gaseous LaCl3(thf)⁻, doublet, anion of: trichloro(tetrahydrofuran)lanthanum | ωB97X-D3(BJ) | shortest centre–ligand La–Cl bond distance 2.682 Å | longest La(center)–Cl(ligand) distance 2.714 Å | La-O internuclear distance 2.653 Å | smallest Cl–La–Cl bond angle 105 ° | widest angle at lanthanum between two La–Cl bonds 121 ° | narrowest Cl–La–O angle 76 °